Computed values

compound & symmetry & functional & remark & energy of mixing from Ca2MgSe3 and Sr2MgSe3 in the Immm structure [meV/atom] \\
\hline
Ca$_{3}$Mg$_{2}$Se$_{6}$Sr & C2 & r2SCAN meta-GGA & doubtful: the cell and its end members may not have kept one structure & 5.288 \\